DFT results

Crystal  Space group  Case  Functional  Remark  Result
wurtzite aluminium nitride  P6₃mc, hexagonal  pair made of an Y atom occupying an Al lattice site and a Zr atom occupying an Al lattice site, charge -1, spin 1, about Cs symmetry, nucleus: Zr with 5 N at 2.10 to 2.79 Å, part of the defect and with the most spin  r²SCAN on HSE06 geometries  sensitive to the k-mesh  Voronoi atomic spin population ρ 0.889 electrons
α-germanium  -  substitutional Au dopant, at the measured lattice, charge 0, spin 1/2, about Cs symmetry, nucleus: Ge with 4 Ge at 2.43 to 2.46 Å, 4.73 Å from the atom with the most spin, mean of 2 alike  PBEsol on HSE06 geometries  sensitive to the k-mesh  Voronoi atomic spin population ρ 0.015 electrons
α-gallium(III) nitride  -  Re atom occupying a Ga lattice site, charge +1, spin 1/2, about Cs symmetry, nucleus: Ga with 4 N at 1.93 to 1.97 Å, 3.15 Å from the atom with the most spin  DD-PBE0 on HSE06 geometries  -  Voronoi atomic spin population ρ 0.000 electrons
bixbyite In2O3  Ia-3  Ag on In's site, charge +1, spin 1/2, on the In site with 6 O at a mean 2.18 Å, about Ci symmetry, nucleus: In with 6 O at 2.13 to 2.22 Å, 3.87 Å from the atom with the most spin, mean of 2 alike  r²SCAN on HSE06 geometries  -  Voronoi atomic spin population ρ 0.001 electrons
diamond cubic elemental silicon  Fd3̄m, cubic  pair made of a substitutional Se dopant and a Ni interstitial, charge +1, spin 1/2, about Cs symmetry, nucleus: Si with 1 Ni at 2.31 Å, 3 Si at 2.34 to 2.36 Å and 1 Se at 2.68 Å, 4.21 Å from the atom with the most spin, mean of 2 alike  HSE06  probably depends on the cell's size  Voronoi atomic spin population ρ 0.086 electrons; l = 0 projected spin population in the atom's PAW sphere 0.002 electrons; site-projected net spin of p character (PAW sphere) 0.032 electrons
monoclinic hafnium dioxide  P2₁/c, monoclinic  Os atom occupying a Hf lattice site, charge -1, spin 1/2, about C1 symmetry, nucleus: Os with 6 O at 2.01 to 2.21 Å, part of the defect and with the most spin  r²SCAN on HSE06 geometries  -  Voronoi atomic spin population ρ 0.802 electrons
zincblende Si₀.₅Ge₀.₅  F4̄3m, cubic  Mn atom occupying a Si lattice site, an ordered alloy, charge -1, spin 2, about Cs symmetry, nucleus: Ge with 3 Si at 2.37 to 2.39 Å and 1 Mn at 2.52 Å, 2.52 Å from the atom with the most spin  DD-PBE0 on HSE06 geometries  may be spin-contaminated  Voronoi atomic spin population ρ -0.138 electrons
β-trisilicon tetranitride  -  Hg atom occupying a Si lattice site, charge -1, spin 1/2, about Cs symmetry, nucleus: Hg with 4 N at 2.07 to 2.16 Å, part of the defect, 2.16 Å from the atom with the most spin  r²SCAN on HSE06 geometries  -  Voronoi atomic spin population ρ 0.148 electrons
monoclinic ZrO2  P21/c  Sr on Zr's site, charge -1, spin 1/2, about C1 symmetry, nucleus: Sr with 7 O at 2.29 to 2.49 Å, part of the defect, 2.38 Å from the atom with the most spin  DD-PBE0 on HSE06 geometries  this charge is never the stable one  Voronoi atomic spin population ρ 0.017 electrons
zincblende gallium(III) arsenide  F4̄3m, cubic  Au atom occupying a Ga lattice site, charge +1, spin 3/2, about C3v symmetry, nucleus: Ga with 4 As at 2.45 to 2.47 Å, 4.04 Å from the atom with the most spin, mean of 3 alike  PBEsol on HSE06 geometries  the ground state is unsure; not a gapped ground state in this method  Voronoi atomic spin population ρ 0.021 electrons
hexagonal lanthanum(III) oxide  P3̄m1, trigonal  pair made of a Hf atom occupying a La lattice site and interstitial O, charge 0, spin 1/2, about Cs symmetry, nucleus: La with 8 O at 2.38 to 2.97 Å, 2.97 Å from the atom with the most spin, mean of 2 alike  HSE06  this charge is never the stable one  Voronoi atomic spin population ρ -0.008 electrons; site-projected net spin of p character (PAW sphere) -0.001 electrons; d contribution to the site's PAW-sphere spin magnetisation -0.004 electrons; f-projected spin magnetization within the atom's PAW sphere -0.001 electrons
alpha-aluminium oxide  -  Re atom occupying an Al lattice site, charge -1, spin 1/2, about C1 symmetry, nucleus: Re with 6 O at 2.08 to 2.13 Å, part of the defect and with the most spin  r²SCAN on HSE06 geometries  -  Voronoi atomic spin population ρ 0.771 electrons
rutile stannic oxide  -  In atom occupying a Sn lattice site, charge 0, spin 1/2, about Cs symmetry, nucleus: Sn with 6 O at 1.99 to 2.15 Å, 2.15 Å from the atom with the most spin  DD-PBE0 on HSE06 geometries  -  Voronoi atomic spin population ρ -0.006 electrons
ordered Hf₀.₅Zr₀.₅O₂  Pc, monoclinic  Cr atom occupying a Hf lattice site, polar orthorhombic phase, Hf and Zr in alternate (001) planes, charge -2, spin 2, about C1 symmetry, nucleus: Cr with 5 O at 2.05 to 2.28 Å, part of the defect and with the most spin  DD-PBE0 on HSE06 geometries  -  Voronoi atomic spin population ρ 3.711 electrons
cubic gallium(III) phosphide  -  pair made of a S atom occupying a P lattice site and a missing Ga atom, charge -1, spin 1/2, about Cs symmetry, nucleus: Ga with 4 P at 2.37 to 2.41 Å, 2.37 Å from the atom with the most spin, mean of 2 alike  r²SCAN on HSE06 geometries  -  Voronoi atomic spin population ρ 0.024 electrons
hafnium orthosilicate  I4₁/amd, tetragonal  pair made of a La atom occupying a Hf lattice site and an Y atom occupying a Hf lattice site, charge 0, spin 1, about C1 symmetry, nucleus: La with 8 O at 2.29 to 2.48 Å, part of the defect, 4.84 Å from the atom with the most spin  r²SCAN on HSE06 geometries  the defect's images may have set the spin's place  Voronoi atomic spin population ρ 0.021 electrons
beta-gallia  C2/m, monoclinic  pair made of a Cl atom occupying an O lattice site and a Mg atom occupying a Ga lattice site, charge +1, spin 1/2, on the O site with 3 Ga at a mean 1.91 Å and the Ga site with 6 O at a mean 2.00 Å, about C1 symmetry, nucleus: Mg with 5 O at 1.95 to 2.17 Å and 1 Cl at 2.40 Å, part of the defect, 2.17 Å from the atom with the most spin  PBEsol on HSE06 geometries  -  Voronoi atomic spin population ρ -0.003 electrons
sinoite (disilicon dinitride oxide)  -  Co atom occupying a Si lattice site, charge +1, spin 3, about C1 symmetry, nucleus: Si with 1 O at 1.61 Å and 3 N at 1.71 to 1.75 Å, 3.09 Å from the atom with the most spin  PBEsol on HSE06 geometries  not a gapped ground state in this method  Voronoi atomic spin population ρ 0.017 electrons
4H-SiC  P63mc  P on Si's site next to Ti on Si's site, 4H polytype, charge 0, spin 1/2, on the quasi-cubic site of Si and the quasi-cubic site of Si, about C1 symmetry, nucleus: Si with 4 C at 1.84 to 1.91 Å, 3.02 Å from the atom with the most spin  r²SCAN on HSE06 geometries  -  Voronoi atomic spin population ρ 0.009 electrons
tetragonal germanium oxide  -  Au atom occupying a Ge lattice site, charge 0, spin 1/2, about C2h symmetry, nucleus: Au with 6 O at 1.96 to 2.10 Å, part of the defect and with the most spin  PBEsol on HSE06 geometries  -  Voronoi atomic spin population ρ 0.408 electrons
carbon  Fd3̄m, cubic  substitutional Co dopant, charge 0, spin 1/2, about C2v symmetry, nucleus: C with 3 C at 1.48 to 1.52 Å and 1 Co at 1.73 Å, 1.73 Å from the atom with the most spin, mean of 2 alike  r²SCAN on HSE06 geometries  -  Voronoi atomic spin population ρ 0.152 electrons
rutile titania  P4₂/mnm, tetragonal  vanadium atom occupying a Ti lattice site, charge -1, spin 1, about D2h symmetry, nucleus: Ti with 6 O at 1.93 to 2.00 Å, 3.57 Å from the atom with the most spin, mean of 4 alike  PBEsol on HSE06 geometries  -  Voronoi atomic spin population ρ 0.009 electrons
zircon (ZrSiO₄)  -  pair made of a missing O atom and a H interstitial, charge -2, spin 1/2, about C1 symmetry, nucleus: Si with 3 O at 1.70 to 1.72 Å, 2.75 Å from the atom with the most spin  PBEsol on HSE06 geometries  -  Voronoi atomic spin population ρ 0.065 electrons
cubic yttrium(III) oxide  Ia3̄, cubic  Sb atom occupying an Y lattice site, charge +1, spin 1/2, on the Y site with 6 O at a mean 2.28 Å, about C3 symmetry, nucleus: Y with 6 O at 2.24 to 2.33 Å, 4.01 Å from the atom with the most spin, mean of 3 alike  r²SCAN on HSE06 geometries  this charge is never the stable one  Voronoi atomic spin population ρ 0.004 electrons